First-principles data

Within r²SCAN+U, Ba7Fe5Ge2O20 (R-3m) is found to have a net magnetic moment μ of 0.2 Bohr magnetons per atom.